DFT results

RuSi (ruthenium monosilicide) (Pm-3m, cubic), Re impurity, Δμ_i ≤ 0 and vacancy E_f ≥ 0 as the only bounds on the rich limits, no limits from other compounds | r2SCAN (remark: this method missed its lab check; may not be converged with the cell's size; this route is in doubt) | equilibrium activation energy of diffusion by Si vacancies, from its most stable site (Ru-rich) 5.67 eV | equilibrium activation energy of diffusion by Si vacancies, from its most stable site (Si-rich) 6.48 eV
TiSi (titanium monosilicide) (Pnma, orthorhombic), K impurity, Δμ_i ≤ 0 and vacancy E_f ≥ 0 as the only bounds on the rich limits, no limits from other compounds | RPBE on r²SCAN geometries (remark: the same calculation in r2SCAN missed its lab check; this route is in doubt) | equilibrium activation energy of diffusion by Si vacancies, from its most stable site (Ti-rich) 1.71 eV | equilibrium activation energy of diffusion by Si vacancies, from its most stable site (Si-rich) 5.55 eV
TiSi2 (titanium disilicide) (Fddd, orthorhombic), K impurity, Δμ_i ≤ 0 and vacancy E_f ≥ 0 as the only bounds on the rich limits, no limits from other compounds | optB86b-vdW on r²SCAN geometries (remark: the same calculation in r2SCAN missed its lab check) | equilibrium activation energy of diffusion by Si vacancies, from its most stable site (Ti-rich) 1.97 eV | equilibrium activation energy of diffusion by Si vacancies, from its most stable site (Si-rich) 2.80 eV
RhSi (rhodium silicide) (Pnma, orthorhombic), In impurity, Δμ_i ≤ 0 and vacancy E_f ≥ 0 as the only bounds on the rich limits, no limits from other compounds | RPBE on r²SCAN geometries (remark: the same calculation in r2SCAN missed its lab check) | equilibrium activation energy of diffusion by Si vacancies, from its most stable site (Rh-rich) 2.08 eV | equilibrium activation energy of diffusion by Si vacancies, from its most stable site (Si-rich) 4.20 eV